Calculated properties

PBEsol on HSE06 geometries gives the N(O)-N(O) associate in MgO (magnesium monoxide) (Fm-3m) (charge -1, spin 1/2, about D2h symmetry, nucleus: Mg with 5 O at 2.11 to 2.13 Å and 1 N at 2.12 Å, 2.12 Å from the atom with the most spin, mean of 4 alike) (remark: the isotropic part lacks core polarization) an isotropic HFCC of magnesium-25 of -3.25 MHz and an anisotropic ²⁵Mg hyperfine coupling constant b (A∥ = a + 2b) of -0.78 MHz.